First-principles data

r²SCAN run on beta-Ga2O3 [C2/m], Mg on Ga's site next to a vacancy of O, charge +1, on the O site with 4 Ga at 1.87 to 2.08 Å and the Ga site with 6 O at 1.94 to 2.08 Å (remark: such values missed their lab check, which had only other elements) finished: initial-state Ga 2p core-level shift (CLS) in binding energy vs. pristine bulk, mean over 2 atoms 2.7 Å from the defect centre = 0.68 eV, initial-state Ga 2p core-level shift (CLS) in binding energy vs. pristine bulk, mean over 2 atoms 3.2 Å from the defect centre = 0.13 eV, Ga 2p binding energy shift relative to defect-free bulk in the initial-state approximation (single atom 3.5 Å from the defect centre) = 0.62 eV
r²SCAN run on hexagonal gallium nitride, Ga-site B next to a H interstitial, in the q = +1 charge state (remark: such values missed their lab check, which had only other elements) finished: initial-state Ga 2p core-level binding energy shift relative to the pristine crystal, averaged over 3 atoms at 3.0 Å from the defect center (lower value of 2 inequivalent site types at that distance) = 0.35 eV, initial-state chemical shift of the gallium 2p binding energy, referenced to the perfect lattice, for the atom with the higher value of 2 distinct kinds lying 3.0 Å from the centre of the defect = 0.75 eV, initial-state Ga 2p core-level shift (CLS) in binding energy vs. pristine bulk, mean over 3 atoms 3.1 Å from the defect centre = 0.59 eV, initial-state Ga 2p core-level shift (CLS) in binding energy vs. pristine bulk, mean over 2 atoms 3.4 Å from the defect centre = 0.49 eV, initial-state Ga 2p core-level shift (CLS) in binding energy vs. pristine bulk, mean over 2 atoms 3.5 Å from the defect centre = 0.58 eV